When a Ca_Al-Sc_Al pair in wurtzite aluminium nitride (P63mc) (charge 0, spin 1/2, about C1 symmetry, nucleus: Al with 4 N at 1.85 to 1.93 Å, 1.93 Å from the atom with the most spin) is calculated with HSE06 (remark: the isotropic part lacks core polarization), the isotropic ²⁷Al hyperfine coupling a is -20.9 MHz and the axial ²⁷Al hyperfine coupling b (A∥ = a + 2b) is 0.93 MHz.
When a N_O-V_Al pair in theta-aluminum(III) oxide (charge -2, spin 1, on the Al site with 4 O at a mean 1.77 Å and the O site with 3 Al at a mean 1.83 Å, about Cs symmetry, nucleus: Al with 6 O at 1.81 to 2.08 Å, part of the defect, 6.33 Å from the atom with the most spin) is calculated with r2SCAN on HSE06 geometries (remark: the isotropic part lacks core polarization), the isotropic ²⁷Al hyperfine coupling a is 0.00 MHz and the axial ²⁷Al hyperfine coupling b (A∥ = a + 2b) is 0.07 MHz.